First-principles data

We ran r2SCAN-D4/SMD//B3LYP-D4 on the wet-etch step in which aqueous OH⁻ breaks the Ti-O bond of the TiO₂ cluster model Ti(OH)₃-OTi(OH)₃ (no further explicit waters, etchant at 1 mol/L, hydrolysis) (remark: this method missed its lab check; the metal has fewer neighbors than in many solids, so may react far more easily than its film; the metal may hold too few waters; with so few waters the barrier may be far off; ωB97M-V's barriers on metals are below measured ones; forms with a further bridge, which can be much lower, were left out) and found that its activation free energy at 25 °C (largest rise from the reactants or any earlier minimum) is 35.5 kJ mol⁻¹ and its log10(k_Eyring/s⁻¹) per bond at 25 °C with 1 mol/L etchant is 6.6.
We ran PW6B95-D3(BJ)//ωB97X-D3(BJ) on the gas-phase reaction MoOCl4 + C6H5OH → Mo(OC6H5)(OH)Cl4 (second reactant: a molecular model of a phenolic hydroxyl; surface modeled: an oxidised carbon mask, or a resist) (remark: not checked against measurements) and found that its reaction enthalpy ΔH_r (298 K) is 13.1 kJ mol⁻¹.